Bi2 Rh3 S2 (I213, no. 199), point defect Se_{S}, sublattice concentration 1/8 | DFT-HSE06 (remark: doubtful: the cells may differ in a second way, such as a distortion that only some of them made, so their differences needn't come from the stated change) | substitutional energy: -0.04 eV
Ge1 S7 Sb4 (P-3m1, no. 164), point defect V_{S}^0 (site 1 of 4), vs. pure elements, 36 atoms/cell | rev-vdW-DF2 | defect formation enthalpy ΔHf: 1.46 eV
ZrNi2In5 (C2/m), Fe substituting for Ni, 1 in 8 | DFT-HSE06 | density of states N(E) averaged over approximately EF ± 0.4 eV: 0.263 states/eV per atom | spin polarization near EF: -4.62 % | total spin magnetic moment of the cell: 3.006 Bohr magnetons | highest spin magnetic moment among all atomic sites: 2.902 Bohr magnetons
In1 Pd3(10-10) (P63/mmc, no. 194), thickness t = 9.8 Å | DFT-PBEsol | surface formation energy: 1.35 J/m^2